| Compound | Symmetry | Case | Theory | Remark | εs |
|---|---|---|---|---|---|
| trigonal Pd2ZrO6 | P-31m | +0.5% uniaxial strain along [1-100] | DFT-PBEsol | doubtful | 23.2 |
| Li2TiN2 | P-3m1 | - | DFT-PBEsol | - | 106.8 |
| trigonal ordered Cd0.5Zn0.5S | P3m1 | +2% biaxial strain in the (0001) plane | DFT-PBEsol | - | 9.8 |
| trigonal Ba2H3Br | P-3m1 | +4.5% shear strain between [11-20] and [1-100] | DFT-PBEsol | - | 11.1 |
| monoclinic CdRbClBr2 | P21/m | - | DFT-r2SCAN | - | 7.9 |
| monoclinic ordered Ba1.5Sr0.5H3Br | Cm | - | DFT-PBEsol | - | 11.3 |
| Li2MgGeTe4 | I-4 | +2% biaxial strain in the (001) plane | DFT-r2SCAN | - | 8.5 |
| tetragonal Bi2LaO4Br | P4/mmm | -0.8% uniaxial strain along [100] | DFT-PBEsol | - | 30.6 |
| rhombohedral ordered Sc0.25In0.25Al0.5N | R3m | - | DFT-PBEsol | - | 31.9 |
| Ag3VS3Se | R3m | - | DFT-PBEsol | doubtful | 6.9 |
| tetragonal MgCaRb2Sb2 | P-4m2 | - | DFT-PBEsol | doubtful | 11.9 |
| rhombohedral SnAl2MgO6 | R3 | +1.5% biaxial strain in the (0001) plane, other dimensions held | DFT-PBEsol | - | 12.1 |